First-principles data

Calculations on the etch step (*Si)SiF3 → *SiF + SiF2(g) (SiF2 leaving; once the site has reacted with 2 F2) on F-terminated Si(100)-(2×1), one F per dimer atom (cell area 1.18 nm²) with rev-vdW-DF2//r²SCAN+rVV10 (remark: r2SCAN+rVV10 missed its lab check on barriers) yield an activation energy of the reverse reaction, measured from the adsorbed products of 0.21 eV.

With HSE06-D3(BJ)//r²SCAN+rVV10, we obtain for the ligand transfer O* + NbF5 → O-NbF4* + F*, which hands F to a top In atom (originally bonded to 5 O) on clean (111) surface of bixbyite In2O3 (cell area 1.78 nm²) (remark: not checked against measurements; a higher saddle may lie on the way; includes a rearrangement of the surface) an activation energy of the reverse reaction of 0.63 eV.

With r²SCAN+rVV10, we obtain for the reaction O-H* + Zr(NMe2)4 → O-Zr(NMe2)3* + HNMe2 (first ligand exchange) on OH-functionalized amorphous SiO2 (4.1 groups/nm²) (simulation cell of area 1.45 nm²) (remark: this method missed its lab check on barriers; a higher saddle may lie on the way; a lower path may exist; one patch of a glass that a learned potential made; other bonds change too; the saddle covers only a later part of the step; the saddle covers only part of the step) a reverse barrier height measured from the adsorbed product state of 0.17 eV.

Calculations on the etch step COF2(g) → COF (on 1 P) + F (on 1 Ga) (COF2 breaking its C-F bond) on unpassivated GaP(110) surface (cell area 1.25 nm²) with HSE06-D3(BJ)//r²SCAN+rVV10 (remark: not checked against measurements; the path starts from an adduct; the saddle covers only a later part of the step; the saddle covers only part of the step) yield an activation energy of the reverse reaction of 0.68 eV.